trigonal Ir-Pt compound Ir2Pt in P-3m1, #164 by r²SCAN+SOC => volume per atom 14.6 A^3/atom
trigonal KAgSiF6 in P312, #149, Mg atom occupying an Ag lattice site (Mg_Ag), 1 in 6 by HSE03 (remark: doubtful: the result may have an error that comes from the set-up or the analysis) => largest local magnetic moment (spin contribution) 0.147 Bohr magnetons
Sr-Cd compound SrCd2, (110)-oriented film, about 11 Å thick, with Mg for the outermost Cd by HSE06 hybrid DFT => calculated Eg 0.00 eV
triclinic La-Ni-Cu compound LaNiCu2 in P-1, #2, (110) facet, 12.1 Å film by r2SCAN meta-GGA => surface energy per unit area 1.14 J m-2
tetragonal Tl2MnCl2Br4 in I4/mmm, #139, (101) facet, 11.4 Å film by r²SCAN+rVV10 => magnetization M 0.33 μB per atom
rhombohedral sodium lanthanum iron oxide NaLa2FeO6 in R-3, #148, Zr atom occupying a La lattice site (Zr_La), 1 in 6 by DD-r²SCANH => calculated highest occupied to lowest unoccupied eigenvalue gap 0.942 eV, total spin moment per cell 8 Bohr magnetons, largest local magnetic moment (spin contribution) 2.723 Bohr magnetons
orthorhombic Sr-In-Sn compound Sr3In2Sn2 in Immm, #71, (100) facet, 11.4 Å film by SG4 => calculated Eg 0.00 eV
orthorhombic Y-Fe-Ir-Ga compound Y2FeIrGa4 in Amm2, #38, neutral Ir-on-Y antisite (Ir_Y) (next to 2 Fe, 10 Ga, 3 Ir and 2 Y), 32-atom cell by HSE06 hybrid DFT (remark: not the ground state) => DOS within ~0.4 eV of EF 0.320 states/eV per atom, degree of spin polarisation around EF 1.59 %, total spin moment per cell 11.15 Bohr magnetons, largest local magnetic moment (spin contribution) 3.134 Bohr magnetons
orthorhombic Si4C3Ge in Amm2, #38, neutral missing Ge atom (v_Ge), 32-atom cell by r2SCAN meta-GGA => mean radial displacement of the defect's first coordination shell (positive outward) -0.255 Å, largest displacement of a host atom 0.442 Å
monoclinic PbSnSSe in Cm, #8, (010) facet, 8.5 Å film by DFT-LDA => electron affinity 4.25 eV
monoclinic Hf-Ta compound Hf2Ta3 in C2/m, #12, (001) facet, 14.5 Å film by r2SCAN meta-GGA => surface energy per unit area 2.26 J m-2
tetragonal Ir-Co-Zn compound Ir2CoZn in I-4m2, #119, (100) facet, 3.7 Å film by HSE06 hybrid DFT => DOS within ~0.2 eV of EF 0.294 states/eV per atom, degree of spin polarisation around EF 23.35 %, largest local magnetic moment (spin contribution) 2.253 Bohr magnetons
triclinic Y-Mg-Zn compound YMgZn11 in P1, #1, far pair by DFT (PBEsol) => DOS within ~0.4 eV of EF 0.240 states/eV per atom, pair interaction energy (negative = attractive) -0.027 eV
orthorhombic ordered Mo0.5W0.5Te2 in Pmn21, #31 by rVV10 => volume per atom 26.9 A^3/atom
trigonal Ti-Nb-Mo compound TiNbMo in P3m1, #156, W atom occupying a Mo lattice site (W_Mo), 1 in 9 by r2SCAN meta-GGA => cell length a 4.500 Å, lattice parameter c 2.855 Å, average distance from the dopant site to its 8 nearest neighbors 2.773 Å, relative change in mean atomic volume 0.016 %
CrPO5 in P4/n by PBEsol+DMFT => largest long-lived d-shell local moment in the paramagnetic state 1.040 Bohr magnetons, largest instantaneous d-shell magnetic moment 1.808 Bohr magnetons